- tetragonal Ho2PdZn [P4/mmm], (110) face, 5.0 Å film: PBEsol calculated band gap 0.00 eV
- VPt8, (110) slab, about 12 Å thick, with Au for the outermost Pt: v2-sregTM calculated band gap 0.00 eV
- monoclinic ordered In0.625Ga0.375S [Cm]: rev-vdW-DF2 calculated band gap 0.77 eV
- VPd5 [Cmmm], (100) surface, 7.7 Å film: HSE06 calculated band gap 0.00 eV
- tetragonal ordered Mg0.5Zn0.5S [I-42d], (110) face, 9.8 Å film: TM calculated band gap 3.04 eV
- orthorhombic VNiSi [Pnma], (100) face, 11.8 Å film: r²SCAN calculated band gap 0.00 eV
- tetragonal Ti4RhAg [P4/mmm], (110) face, 8.5 Å film: HSE06 calculated band gap 0.00 eV
- CaBe2Ge2-type SrPd2Sb2, (100) face, 13.9 Å film: HSE06 calculated band gap 0.00 eV; vs measured: bulk SrPd2Sb2 (CaBe2Ge2 type, P4/nmm): band gap 0 eV (a metal, no gap)
- triclinic NaNi2In2 [P-1]: HSE06 calculated band gap 0.00 eV
- ZrTi2C3 [I4/mmm], (110) surface, 8.9 Å film: HSEsol calculated band gap 0.00 eV
- monoclinic Hf3PtS8 [P2/m], 2D slab, 2 layers: optB88-vdW calculated band gap 1.23 eV
- Co3NiS8 [C2/m]: rVV10 calculated band gap 0.00 eV
- AgCNTe [Pnnm]: r²SCAN calculated band gap 2.00 eV
- La2PdGa10, (101) slab, about 13 Å thick (on the ordered crystal's own axes): HSE12s calculated band gap 0.00 eV
- MgCdHg8S8Se2 [C2]: HSE06 calculated band gap 0.64 eV
- orthorhombic PbSn2Te3 [Immm], (100) face, 11.2 Å film: HSE06 (remark: doubtful) calculated band gap 0.23 eV
- orthorhombic LaPdZn [Pnma]: HSEsol calculated band gap 0.00 eV
- HfZrSnSe6 [R3]: HSE06+D3 calculated band gap 0.81 eV
- hexagonal TbPdIn [P-62m]: HISS calculated band gap 0.00 eV
- CdBr2 [P63mc], sheet, 1 layer: GW (G0W0@r²SCAN) calculated band gap 6.04 eV; vs measured: bulk CdBr2 (R-3m): band gap 4.5 eV
- trigonal V2W [P-3m1], (10-10) face, 7.3 Å film: HSE06 calculated band gap 0.00 eV
- tetragonal Hf2MoRu [P4/mmm], (110) face, 4.6 Å film: HSE06 calculated band gap 0.00 eV
- YPd2Ga, (100) slab, about 7 Å thick: BEEF-vdW calculated band gap 0.00 eV
- cubic IrGe2 [Fm-3m], (110) face, 4.2 Å film: HSE06 calculated band gap 0.00 eV